First-principles data

We ran r²SCAN+rVV10 on SiMe3(NMe2) adsorbed on Co(0001), with a full layer of H in fcc hollows (molecularly adsorbed at 1.19 per nm²) and found that its minimum non-bonding separation of adsorbate H from surface Co is 2.96 angstrom and its largest change in Si-N bond length on adsorption is 0.015 angstrom.